Task: estimate the transition-state theory on rev-vdW-DF2//r2SCAN+rVV10 result for the reaction [C2H3O2]* + Mo(NMe2)4 → NMe2* + [C2H3O2]Mo(NMe2)3 (Mo(NMe2)4 = tetrakis(dimethylamido)molybdenum) at a full inhibitor layer of acetic acid (bound by AcOH + NH2* → C2H3O2* + NH3; 4.3 per nm²) on amorphous Si3N4 surface with 4.3 NH2 nm⁻² and 4.3 NH nm⁻² (1.16 nm² cell, gas at 10 Pa) (remark: not checked against measurements; its edge-sharing tetrahedra may be unusually reactive; one patch of a glass that a learned potential made; the slab has a lower form; with estimated vibrations).
Answer: log10 of the net turnover frequency in s⁻¹ at 150 °C, neglecting competing reactions -24.4, log10 of the net turnover frequency in s⁻¹ at 250 °C, neglecting competing reactions -20.3 and log10 of the net turnover frequency in s⁻¹ at 350 °C, neglecting competing reactions -17.5